Formula & Symmetry & Theory & Remark & Formation energy [eV/atom] \\
\hline
Hf2CrIr & P4/mmm & DFT-LDA & doubtful: it includes the strain energy of another functional's geometry & -0.4 \\
Ti6W5Rh & Immm & DFT-LDA & doubtful: it includes the strain energy of another functional's geometry & -0.1 \\
Nb3TiSi2Sn2 & P-6m2 & OFR2 & doubtful: it includes the strain energy of another functional's geometry & -0.3 \\
VSn4S6Se4 & P3m1 & DFT-LDA & doubtful: it includes the strain energy of another functional's geometry & -0.5 \\